DFT results

AlAgTeSe in Cc | r2SCAN and r2SCAN+rVV10 (remark: signs depend on the cell's orientation) | electro-optical coefficient r31: 0.92 pm/V | electro-optical coefficient r62: 0.40 pm/V | electro-optical coefficient r21: 0.25 pm/V | electro-optical coefficient r33: -0.14 pm/V
C6H8BKN4 in Cmc21 | r2SCAN and r2SCAN+rVV10 (remark: signs depend on the cell's orientation) | electro-optical coefficient r33: -1.96 pm/V | electro-optical coefficient r23: 0.46 pm/V | electro-optical coefficient r42: 0.45 pm/V | electro-optical coefficient r13: 0.16 pm/V | electro-optical coefficient r51: -0.13 pm/V